transition-state theory on HSE06-D3(BJ)//r2SCAN+rVV10 run on amorphous Si3N4 with 4.3 NH2 and 4.3 NH per nm², reaction N-[C3H7Cl2Si]* + MoCl5 → N-MoCl4* + [C3H7Cl2Si]Cl at a full inhibitor layer of trichloro(propyl)silane (bound by Si(nPr)Cl3 + H* → SiC3H7Cl2* + HCl; 2.6 per nm²), less one molecule per cell,, 1.16 nm² cell, gas at 10 Pa (remark: not checked against measurements; from a constrained structure, not a true saddle; its edge-sharing tetrahedra may be unusually reactive; one patch of a glass that a learned potential made; the slab has a lower form; with estimated vibrations) finished: log10 of the rate constant of the reaction from the adsorbed state in s⁻¹ (400 °C) = -7.0